Calculated properties

Q: What does r²SCAN, without spin-orbit coupling, over all directions give for In8Ga16AsN23 (space group Pm)?
A: The mean electron mass is 0.13 electron masses.

Q: What does hybrid DFT (HSE06) give for CsTaW3O12 (space group R-3)?
A: The calculated band gap is 4.6 eV.